Computed values

| crystal | space group | system | theory | remark | result |
|---|---|---|---|---|---|
| Ti2MnIr | Fm-3m | double counting: fixed, bands: r2scan, kelvin: 600 | r²SCAN+DMFT at 600 K with a fixed double counting | - | smaller of the magnetic-ion shares of the valence and conduction band edge states in DMFT, taken as 0 when no gap exists or a wide band sets it 0.00 % |
| Li4Co2(PO4)F5 | Cmc21 | - | r²SCAN+U | - | density 3.36 g/cc; ΔE vs. competing phases 69 meV/atom |
| monoclinic InZrSbO6 | No. 4 | - | r²SCAN+rVV10 | - | density 6.54 g/cc; ΔE vs. competing phases 21 meV/atom; cohesive energy Ec 5.61 eV/atom |
| Zr4CoPd4Pb4 | P-43m | - | r²SCAN | - | density 10.23 g/cc; ΔE vs. competing phases 80 meV/atom; cohesive energy Ec 4.75 eV/atom; electronic DOS g(EF) 0.21 per eV per atom |
| BaCdOS | I-4m2 | (110) surface | r²SCAN | - | valence band maximum below the vacuum level 4.67 eV |
| monoclinic Cr3Mo3N5 | No. 8 | - | HSE06 | - | calculated band gap 0.00 eV |
| trigonal Ti2WCo9 | No. 164 | - | r²SCAN | - | site magnetic moment (max.) 1.12 Bohr magnetons; net magnetization 0.55 T; abs((N_↑ − N_↓)/(N_↑ + N_↓)) at EF 93 % |
| monoclinic LaYb2N3 | No. 11 | - | r²SCAN | the magnetic order is undecided | site magnetic moment (max.) 0.84 Bohr magnetons; net magnetization 0.00 T; abs((N_↑ − N_↓)/(N_↑ + N_↓)) at EF 0.00 %; energetic preference for ferromagnetism over the lowest-lying alternative ordering -7 meV per magnetic atom |
| Bi3Te4 | R-3m | - | r²SCAN+rVV10 | - | density 7.83 g/cc; ΔE vs. competing phases 71 meV/atom; cohesive energy Ec 2.71 eV/atom; electronic DOS g(EF) 0.47 per eV per atom |
| Co3Pt | Pm-3m | (110) surface | r²SCAN | - | surface energy per unit area 2.39 J m⁻² |
| orthorhombic Cu2MnHfS4 | No. 26 | - | r²SCAN+rVV10 | - | site magnetic moment (max.) 4.17 Bohr magnetons; net magnetization 0.00 T; energetic preference for ferromagnetism over the lowest-lying alternative ordering -29 meV per magnetic atom |
| orthorhombic ScMnFe | No. 63 | - | r²SCAN | - | modulus of elasticity in shear 54 GPa; tensile modulus 129 GPa |
| rhombohedral Fe2Co2Ge | No. 166 | - | r²SCAN | - | modulus of elasticity in shear 89 GPa; tensile modulus 230 GPa |
| triclinic Zn2InN | No. 1 | - | r²SCAN | - | density 7.05 g/cc; ΔE vs. competing phases 39 meV/atom; cohesive energy Ec 2.54 eV/atom; electronic DOS g(EF) 0.13 per eV per atom |
| tetragonal CaLaCuFeO5 | No. 99 | (110) slab | r²SCAN+U | - | valence band maximum below the vacuum level 5.76 eV |
| tetragonal Ag2MgSnS4 | No. 111 | - | r²SCAN | - | B0 57 GPa |
| HfWRu | Cmmm | - | r²SCAN | - | atomic volume 16.5 Å3/atom |
| monoclinic Zn3O | No. 7 | - | r²SCAN | - | atomic volume 13.6 Å3/atom |
| CuMoF5 | C2/c | - | r²SCAN+U | - | net spin moment 0.00 μB/atom |
| hexagonal MgPo | No. 186 | - | r²SCAN | - | B0 32 GPa |
| tetragonal La2MgS4 | No. 122 | - | r²SCAN+rVV10 | - | atomic volume 22.7 Å3/atom |
| monoclinic CdZnSn2Sb4 | No. 4 | - | r²SCAN+rVV10 | - | formation energy 0.05 eV/atom |
| GeV2Se5 | P21/m | - | r²SCAN+rVV10 | - | formation energy -0.69 eV/atom |
| monoclinic IrTaNbO7 | No. 14 | - | r²SCAN+rVV10 | - | atomic volume 11.4 Å3/atom |